DFT results

[PET-OMAD-S+D3(BJ) (machine-learned potential)] BiKMg (P4/nmm, #129): volume = 30.6 Å³ per atom
[HSE] Mn₄PbSc₄Si₃ (I4mm, #107), ferromagnetic (101) planes stacked antiferromagnetically: calculated band gap = 0.00 eV
[r²SCAN] Al₃B₂N₆Y (P3m1, #156), under 10 GPa pressure (remark: doubtful): mean electron mass = 1.82 electron masses
[GGA-PBEsol] As₂GaIn₃Sb₂ (Fmm2, #42), -1.5% (001) biaxial strain: lattice constant a = 8.600 Å, lattice constant b = 8.644 Å, lattice constant c = 12.58 Å, density = 5.734 g/cm³, mean distance to the nearest neighbour = 2.584 Å, shortest distance from In to its first shell of neighbours = 2.641 Å